| formula | system | functional | remark | average initial-state O 1s core-level binding energy shift relative to the same atoms in the defect-free structure [eV] |
|---|---|---|---|---|
| low-density a-InGaZnO4 (ρ = 4.75 g/cm³) | 11 non-hydroxyl O atoms (those within 4 Å of the defect) at interstitial H (charge -1; as a hydroxyl; nearest metals Zn at 2.4 Å, Zn at 2.4 Å, Zn at 2.5 Å, Zn at 2.5 Å and Ga at 2.6 Å) | r2SCAN | not checked against measurements; a learned potential made the glass; it may ionize in a larger cell; metals trap two of the electrons, and in HSE06 such forms are almost never as stable as charge +1; without the cell's charged background, about 0.2 eV higher per unit of positive charge | -0.21 |